DFT results

formula; space group; system; functional; calculated electronic band gap [eV]
Sc5GaN6; #12; (001)-plane biaxial strain: +1%; evGW0@PBEsol; 1.7
Ta2Zn; #69; +1% uniaxial strain parallel to [010]; PBEsol; 0.0